DFT results

Task: estimate the r2SCAN result for the tetragonal CuIn2AsTe2 (001) surface (space group I-4m2) (remark: on (001), next to Cu and Te).
Answer: barrier to splitting gaseous H2 in r2SCAN 1.859 eV, energy of H2's fragments side by side in r2SCAN 1.84 eV and transition-state energy for splitting H2 in r2SCAN 1.86 eV

Task: estimate the r2SCAN result for Y2Sc2Ga2O (space group I4/mmm).
Answer: volume 20 Å³/atom

Q: What does r2SCAN give for tetragonal Sc2IrO6 (space group P4_2/mnm)?
A: The net moment is 0.0 μB/atom.

Task: estimate the LDA result for Sc2GaTe (space group P63/mmc).
Answer: density 5.40 g/cm³, energy above competing phases 187 meV/atom and states at Fermi level 0.58 per eV per atom